crystal & space group & system & functional & remark & result \\
\hline
MgRh5 & P-62m & +2% biaxial strain in the (0001) plane, other dimensions held & r2SCAN & - & density of states within about 0.2 eV of the Fermi energy 1.244 states/eV per atom; total energy per atom referenced to zero strain 16.14 meV per atom; average in-plane normal stress (+ tensile, − compressive) 8.479 GPa \\
Al1 Cu1 Ga1 Ru1 & F$\bar{4}$3m, No. 216 & - & optB88-vdW & - & density of states within about 0.2 eV of the Fermi energy 0.451 states/eV per atom; average band velocity magnitude at E$_F$ 6.355 10⁵ m/s \\
Al2 Ga3 La1 & P$\bar{3}$m1, No. 164 & - & r2SCAN-L & - & density of states within about 0.2 eV of the Fermi energy 0.312 states/eV per atom \\
Rh5 W3 & Amm2, No. 38 & at 1.5 GPa & LDA & - & density of states within about 0.2 eV of the Fermi energy 0.799 states/eV per atom \\
Ge1 Si1 Ti2 Zr2 & P4mm, No. 99 & +2% biaxial strain in the (001) plane & LDA (VWN) & - & density of states within about 0.2 eV of the Fermi energy 0.921 states/eV per atom \\
Mg3 Sr1 & Fm$\bar{3}$m, No. 225 & - & vdW-DF-cx & doubtful: the k-mesh, or the interpolation on it, may be too coarse & density of states within about 0.2 eV of the Fermi energy 0.672 states/eV per atom; average band velocity magnitude at E$_F$ 5.303 10⁵ m/s \\
F3 O1 W1 & Cmcm, No. 63 & +0.8% biaxial strain in the (100) plane & HSE06 & - & density of states within about 0.2 eV of the Fermi energy 0.452 states/eV per atom \\
Ca1 Cu1 Ni1 Si2 & I$\bar{4}$m2, No. 119 & - & MS2 & - & density of states within about 0.2 eV of the Fermi energy 0.484 states/eV per atom \\
C1 Ge2 Si5 & P3m1, No. 156 & +2.25% shear strain between [11-20] and [1-100] & rSCAN & - & density of states within about 0.2 eV of the Fermi energy 0.057 states/eV per atom \\
Pt1 Si3 Ti4 & Cmmm, No. 65 & on the lattice of Ti4Si3Ge & r2SCAN+SOC & - & density of states within about 0.2 eV of the Fermi energy 0.866 states/eV per atom \\
Ag1 Hf2 V3 & R$\bar{3}$m, No. 166 & - & r2SCAN & - & density of states within about 0.2 eV of the Fermi energy 1.027 states/eV per atom; intraband plasma frequency ω$_p$ (isotropic average) 3.441 eV; Drude plasma frequency for light polarized in the basal plane 3.501 eV; c-axis Drude plasma frequency 3.317 eV; direction-averaged resistivity scaling figure of merit (ρ$_{0λ}$) 11.90 10⁻¹⁶ Ω m²; in-plane ρ$_0$ × λ (⊥ c) 11.47 10⁻¹⁶ Ω m² \\
Ga2 Pt1 Rh1 Ti2 & P$\bar{6}$m2, No. 187 & +0.8% biaxial strain in the (0001) plane & LAK & - & density of states within about 0.2 eV of the Fermi energy 0.544 states/eV per atom \\
As2 La1 Ni1 Ti1 & I$\bar{4}$m2, No. 119 & on the lattice of SrTiNiAs2 & PBEsol & - & density of states within about 0.2 eV of the Fermi energy 0.988 states/eV per atom; intraband plasma frequency ω$_p$ (isotropic average) 2.494 eV; Drude plasma frequency for light polarized in the basal plane 2.591 eV; c-axis Drude plasma frequency 2.288 eV; direction-averaged resistivity scaling figure of merit (ρ$_{0λ}$) 17.29 10⁻¹⁶ Ω m²; in-plane ρ$_0$ × λ (⊥ c) 16.27 10⁻¹⁶ Ω m² \\
Al1 Mo1 Ni6 & P4/mmm, No. 123 & - & PBEsol+SOC & - & density of states within about 0.2 eV of the Fermi energy 0.801 states/eV per atom \\
Al1 C2 In1 Nb4 & P$\bar{6}$m2, No. 187 & - & BEEF-vdW & - & density of states within about 0.2 eV of the Fermi energy 0.457 states/eV per atom \\
Mg4PdCu & I422 & - & PBEsol & doubtful & density of states within about 0.2 eV of the Fermi energy 0.459 states/eV per atom \\
Mo1 Ni1 W2 & P4/mmm, No. 123 & - & WC & - & density of states within about 0.2 eV of the Fermi energy 0.818 states/eV per atom; average band velocity magnitude at E$_F$ 5.251 10⁵ m/s \\
Sc2 Se1 & P4/nmm, No. 129 & - & TM & - & density of states within about 0.2 eV of the Fermi energy 0.803 states/eV per atom \\
FeSi2 & Fm-3m & +3.6% biaxial strain in the (001) plane, other dimensions held & HSE06 & - & density of states within about 0.2 eV of the Fermi energy 0.694 states/eV per atom; average band velocity magnitude at E$_F$ 5.323 10⁵ m/s; total energy per atom referenced to zero strain 38.08 meV per atom; average in-plane normal stress (+ tensile, − compressive) 12.28 GPa \\
Nb1 Si1 Ti1 & I4/mmm, No. 139 & - & mBEEF & - & density of states within about 0.2 eV of the Fermi energy 0.594 states/eV per atom \\
Ga2 S4 Sb1 & I4/m, No. 87 & +2.4% biaxial strain in the (001) plane & mBEEF & doubtful: a missing or small moment may come from starting with too little spin, or none & density of states within about 0.2 eV of the Fermi energy 0.701 states/eV per atom \\
Al2 Hf1 Ti1 & P4/mmm, No. 123 & +1.5% shear strain between [001] and [110] & r2SCAN+SOC & - & density of states within about 0.2 eV of the Fermi energy 0.724 states/eV per atom; average band velocity magnitude at E$_F$ 4.476 10⁵ m/s; total energy per atom referenced to zero strain 1.426 meV per atom; shearing stress 1.751 GPa \\
Au1 Cu1 Pd2 V6 & Amm2, No. 38 & - & r2SCAN & - & density of states within about 0.2 eV of the Fermi energy 0.806 states/eV per atom \\
Cu1 Ga1 Sn1 & F$\bar{4}$3m, No. 216 & - & HSE03 & - & density of states within about 0.2 eV of the Fermi energy 0.313 states/eV per atom; average band velocity magnitude at E$_F$ 13.32 10⁵ m/s \\